Computed values

compound  symmetry  method  L* value  color coordinate a*  b* value  CIELAB chroma C*
WCrSi₂  P4mm  DFT (r2SCAN)  79  -2  6  6
Cu₂Au₅Zn₅  C2/m  DFT (r2SCAN)  87  3  9  10